Calculated properties

Pt10GaPb (space group Pmmm, #47)
functional: PET-MAD-S 1.6 (machine-learned potential)
remark: without LO-TO splitting
ω$_{max}$(Γ): 190 1/cm